* LaYGeSe (R3m), (11-20) surface, 6.3 Å film: LDA average DOS within approximately ±0.2 eV of the Fermi level 0.879 states/eV per atom